With DFT-r2SCAN, we obtain for Mg3CdO4 [Cmmm] (at 600 K) a force from third-order IFCs as % of that from second-order IFCs at classical thermal displacements of 21, a four-phonon percentage of the total scattering rate of heat-carrying phonons of 16 and a 100 × κC/(κP + κC) of 17.

Calculations on hexagonal tungsten bronze-type AlF₃ (temperature: 600 K) with DFT-r2SCAN yield a force from third-order IFCs as % of that from second-order IFCs at classical thermal displacements of 20, a four-phonon percentage of the total scattering rate of heat-carrying phonons of 15 and a 100 × κC/(κP + κC) of 22.

With DFT-r2SCAN, we obtain for CuTiF₆ [#2] (temperature: 300 K) a force from third-order IFCs as % of that from second-order IFCs at classical thermal displacements of 20, a four-phonon percentage of the total scattering rate of heat-carrying phonons of 14 and a 100 × κC/(κP + κC) of 17.

Calculations on CuAlTeSe [Cc] (at 300 K) with DFT-r2SCAN yield a force from third-order IFCs as % of that from second-order IFCs at classical thermal displacements of 20, a four-phonon percentage of the total scattering rate of heat-carrying phonons of 13 and a 100 × κC/(κP + κC) of 1.

With DFT-r2SCAN, we obtain for FeTh₂S₅ [#15] (temperature: 300 K) a force from third-order IFCs as % of that from second-order IFCs at classical thermal displacements of 16, a four-phonon percentage of the total scattering rate of heat-carrying phonons of 5 and a 100 × κC/(κP + κC) of 12.

Calculations on Cu2HgIn2S5 [Cm] (at 300 K) with DFT-r2SCAN yield a force from third-order IFCs as % of that from second-order IFCs at classical thermal displacements of 23, a four-phonon percentage of the total scattering rate of heat-carrying phonons of 31 and a 100 × κC/(κP + κC) of 8.

Calculations on SrVO₃Cl [#62] (temperature: 300 K) with DFT-r2SCAN yield a force from third-order IFCs as % of that from second-order IFCs at classical thermal displacements of 15, a four-phonon percentage of the total scattering rate of heat-carrying phonons of 11 and a 100 × κC/(κP + κC) of 16.

With DFT-r2SCAN, we obtain for RuAl2 [Fddd] (at 600 K) a force from third-order IFCs as % of that from second-order IFCs at classical thermal displacements of 16, a four-phonon percentage of the total scattering rate of heat-carrying phonons of 7 and a 100 × κC/(κP + κC) of 4.